Calculated properties

In3AgPt2Y3 (P-62m, No. 189), (10-10) slab, 6.7 Å film | r2SCAN | mean distance to the nearest neighbour 2.830 Å | distance between the film's outermost nuclei 5.113 Å | shortest distance between two atoms 2.800 Å